First-principles data

According to r2SCAN+D3(BJ), neutral V_Se (site 1 of 8) in ZrSn₄S₂Se₈ (P3m1, #156) (vs. pure elements, 45 atoms/cell) has a formation energy of 1.53 eV.